First-principles data

At the vdW-DF3-opt2 level, Zr6PdSe2 in P-62m (at 15 GPa) shows a density of states within about 0.2 eV of the Fermi energy of 0.556 states/eV per atom.
According to r²SCAN, FeCo3Ni4 in Immm (-0.8% biaxial strain in the (100) plane) has a density of states within about 0.2 eV of the Fermi energy of 0.783 states/eV per atom, a degree of spin polarisation around EF of -65.82 %, a highest spin magnetic moment among all atomic sites of 2.926 μ_B, an E_strain of 1.078 meV per atom and a mean in-plane stress (negative in compression) of -1.936 GPa.
At the r²SCAN level, Zr3Mo5 in Im-3m shows a density of states within about 0.2 eV of the Fermi energy of 1.246 states/eV per atom.
According to GGA-PBEsol, Sc6FeAg2 in Amm2 has a density of states within about 0.2 eV of the Fermi energy of 1.542 states/eV per atom.
At the LDA level, WTe3 in Cmcm shows a density of states within about 0.2 eV of the Fermi energy of 0.390 states/eV per atom.
According to GGA-PBEsol, TiO in P-62m (ε_biax = +1.5% in the (0001) plane) (remark: doubtful: the average over energy may be far from the value at the Fermi level itself, and can even change the other way) has a density of states within about 0.2 eV of the Fermi energy of 0.148 states/eV per atom.
According to GGA-PBEsol, CaSn2Bi2 in R-3m (-2% biaxial strain in the (10-10) plane) has a density of states within about 0.2 eV of the Fermi energy of 0.093 states/eV per atom, an E_strain of 5.016 meV per atom and a mean in-plane stress (negative in compression) of -1.326 GPa.
According to TASK, 2H-WSSe in P63mc has a density of states within about 0.2 eV of the Fermi energy of 0.356 states/eV per atom.
At the r²SCAN level, Pt5Ge in Cmmm shows a density of states within about 0.2 eV of the Fermi energy of 0.845 states/eV per atom.
According to optB88-vdW, rock salt CdO (-4.5% uniaxial deformation along [001], cell otherwise fixed) has a density of states within about 0.2 eV of the Fermi energy of 0.144 states/eV per atom, an E_strain of 21.14 meV per atom and a uniaxial stress (tension positive) of -11.98 GPa.
At the WC level, BaPtZn3 in Pm-3m shows a density of states within about 0.2 eV of the Fermi energy of 0.488 states/eV per atom.
At the GGA-PBEsol level, CdTlSbS in R3m shows a density of states within about 0.2 eV of the Fermi energy of 0.079 states/eV per atom, a G_VRH of 14.50 GPa, a VRH Young's modulus of 39.17 GPa, an elastic stiffness constant C11 of 68.05 GPa, an elastic stiffness constant C12 of 35.03 GPa and an elastic stiffness constant C13 of 28.49 GPa.